formula, symmetry, system, method, remark, result
ZrHfO₄, Pc, "nearest-neighbor Vac(O)–Vac(O) pair, on the O site with 2 Hf + 2 Zr neighbours at a mean 2.19 Å and the O site with 2 Hf + 2 Zr neighbours at a mean 2.19 Å, net spin 1 μB at charge -1 and 0 μB at charge -2, metastable configuration at charge -2", hybrid DFT (HSE06), one charge is never the lowest (negative U), charge-state transition level (-/2-) referenced to the VBM 5.16 eV; charge-state transition level (-/2-) under the CBM 0.46 eV
α-Al₂O₃, -, "C(O) defect, overall spin moment 1 μB when the defect charge is +1, 2 μB when it is 0", DFT (r2SCAN), one charge is never the lowest (negative U); this method missed its lab check, charge-state transition level (+/0) referenced to the VBM 1.88 eV; donor ionization energy (+/0) 5.27 eV
monoclinic HfO₂, P2₁/c, "nearest-neighbor Vac(Hf)–Hᵢ pair, overall spin moment 1 μB when the defect charge is -2, 0 μB when it is -3", hybrid DFT (HSE06), one charge is never the lowest (negative U), charge-state transition level (2-/3-) referenced to the VBM 1.57 eV; charge-state transition level (2-/3-) under the CBM 4.15 eV
zircon (ZrSiO₄), -, "N(O) defect, total magnetic moment 2 μB for q = +3 and 1 μB for q = +2, metastable configuration at q = +2", DFT (r2SCAN), one charge is never the lowest (negative U); the same atoms are lower as another defect; this method missed its lab check, charge-state transition level (3+/2+) referenced to the VBM 0.89 eV; charge-state transition level (3+/2+) under the CBM 4.34 eV
cubic diamond (C), -, "nearest-neighbor B(C)–Vac(C) pair, overall spin moment 1 μB when the defect charge is 0, 2 μB when it is -1", DFT (r2SCAN), this method missed its lab check, acceptor ionization energy (0/-) 1.39 eV; charge-state transition level (0/-) under the CBM 2.97 eV
4H-SiC, -, "nearest-neighbor B(C)–Sc(Si) pair, lowest-energy structure taken separately for each charge", DD-r²SCAN, not checked against measurements, acceptor ionization energy (0/-) 1.37 eV; ∂(ε(0/-1) − E_VBM)/∂P 12 meV/GPa; linear pressure coefficient of E_CBM − ε(0/-1) -9 meV/GPa
bromellite (BeO), -, "nearest-neighbor F(O)–Vac(O) pair, lowest-energy structure taken separately for each charge", hybrid DFT (HSE06), its two charges lie on unlike sites or axes; not checked against measurements, acceptor ionization energy (0/-) 7.38 eV; ∂(ε(0/-1) − E_VBM)/∂P 17 meV/GPa; linear pressure coefficient of E_CBM − ε(0/-1) 33 meV/GPa
hafnon (HfSiO₄), -, "nearest-neighbor La(Hf)–Si(Hf) pair, lowest-energy structure taken separately for each charge", DD-r²SCAN, the pair may not be bound; not checked against measurements, charge-state transition level (2-/3-) referenced to the VBM 7.02 eV; ∂(ε(-2/-3) − E_VBM)/∂P 52 meV/GPa; linear pressure coefficient of E_CBM − ε(-2/-3) -27 meV/GPa
AlN, -, "nearest-neighbor Ca(Al)–Vac(N) pair, lowest-energy structure taken separately for each charge", DFT (r2SCAN), not checked against measurements, charge-state transition level (2+/+) referenced to the VBM 0.86 eV; ∂(ε(+2/+1) − E_VBM)/∂P -13 meV/GPa; linear pressure coefficient of E_CBM − ε(+2/+1) 55 meV/GPa
β-Ga2O3, C2/m, "Sr on Ga's site, on the Ga site with 6 O neighbours at a mean 2.00 Å, net spin 1 μB at charge 0 and 0 μB at charge -1", HISS, the same atoms are lower as another defect; this method missed its lab check, acceptor ionization energy (0/-) 1.45 eV; charge-state transition level (0/-) under the CBM 3.94 eV
alpha-As₂Se₃, -, "I(Se) defect, occupying 4e with 2 As neighbours at an average 2.43 Å", DD-RSH-CAM, a charge may not be stable; this method missed its lab check, charge-state transition level (+/0) referenced to the VBM 1.23 eV; donor ionization energy (+/0) 0.93 eV; acceptor ionization energy (0/-) 1.77 eV; charge-state transition level (0/-) under the CBM 0.39 eV
cubic AlGa₇As₈, F-43m, "Cr(Ga) defect, chemically ordered alloy, 4a site, 4 As neighbors, mean bond length 2.46 Å", r²SCAN with HSE06 band edges, "spin-orbit coupling matters here, and is left out; less sure for a partly filled d or f shell; this method missed its lab check", charge-state transition level (+/0) referenced to the VBM 0.34 eV; donor ionization energy (+/0) 1.15 eV; acceptor ionization energy (0/-) 0.88 eV; charge-state transition level (0/-) under the CBM 0.60 eV